SrCaHfZrO6 in F-43m, at 3 GPa
functional: DFT (PBEsol)
remark: doubtful
directionally averaged hole effective mass (harmonic mean): 1.219 mₑ